DFT results

formula	space group	case	method	remark	result
gaseous PbF⁺	-	singlet, cation of: lead monofluoride	ωB97X-D3(BJ)	-	E_ZPE 0.039 eV; harmonic vibrational frequency 633 cm⁻¹
gaseous MoCl3(OEt)	-	name: trichloro(ethoxo)molybdenum	ωB97X-D3(BJ)	-	shortest central atom–ligand distance d(Mo–Cl) 2.242 angstrom; longest center-to-ligand Mo–Cl distance 2.253 angstrom; Mo–O interatomic distance 1.830 angstrom; Cl-Mo-Cl bond angle (min.) 104 degrees; widest Cl–Mo–Cl angle 110 degrees; θ_min(Cl–Mo–O) 107 degrees
[Hg(C3H4N2)(OH)(H2O)]⁺ dissolved in water	-	T-shaped, singlet, ligand bound by 1 ring N, protonated at ring N; ligand, in any protonation state: imidazole	B3LYP-D4/C-PCM with no outer waters	-	harmonic frequency of the highest-energy normal mode 3843 cm⁻¹
isolated neutral Tc–Hf atom pair	-	lowest electronic state found, unrestricted calculation	scalar-relativistic r2SCAN	-	number of excess majority-spin electrons at a distance of 1.4 Å 1; number of excess majority-spin electrons at a distance of 1.5 Å 1; number of excess majority-spin electrons at a distance of 1.6 Å 1; number of excess majority-spin electrons at a distance of 1.8 Å 1; number of excess majority-spin electrons at a distance of 2 Å 1
wurtzite ZnO	-	diffusion of Zn-site Ga via Zn vacancies, path: the lowest for long-range travel within one plane, charge -1	r²SCAN	not checked against measurements	diffusion energy barrier 1.50 eV
amorphous indium gallium zinc oxide with an atomic ratio of In:Ga:Zn = 3:1:2	-	Ga atom (neighbours O at 1.83, 1.84, 1.84 and 1.91 Å; nearest metal Zn at 3.03 Å; 2.52 Å from the defect) at interstitial H (charge +1; as a hydroxyl; nearest metals Zn at 2.2 Å, Ga at 2.5 Å, Ga at 2.8 Å, Zn at 2.8 Å and In at 3.0 Å)	r²SCAN	such values missed their lab check; a learned potential made the glass	⁷¹Ga quadrupolar coupling constant C_Q -14.8 MHz; asymmetry parameter η of the electric field gradient tensor 0.78
amorphous HfO2 with 6.7 OH/nm²	-	reaction [C4H10O3Si]H* + HfCp(NMe2)3 → [C4H10O3Si]Hf(C5H5)(NMe2)2* + HNMe2 (HfCp(NMe2)3 = (cyclopentadienyl)tris(dimethylamido)hafnium) at a full inhibitor layer of butyltrihydroxysilane (bound by Si(nBu)(OH)3 + OH* → SiC4H11O3* + H2O; 4.2 per nm²), less one molecule per cell,, A = 1.19 nm² per cell	r2SCAN+rVV10	not checked against measurements; one patch of a glass that a learned potential made; the reference layer relaxed to a lower form	energy change of reaction from isolated reactants to adsorbed products -1.25 eV
orthorhombic CaAuIn2	Cmcm	r²SCAN geometry, a < c < b setting	LAK	-	ρ₀λ product along a (constant mean free path approximation) 17.0 ×10⁻¹⁶ Ω m²; ρ₀λ product along b (constant mean free path approximation) 24.1 ×10⁻¹⁶ Ω m²; ρ₀λ product along c (constant mean free path approximation) 22.1 ×10⁻¹⁶ Ω m²; ρλ product (constant mean free path, from the direction-averaged conductivity) 20.6 ×10⁻¹⁶ Ω m²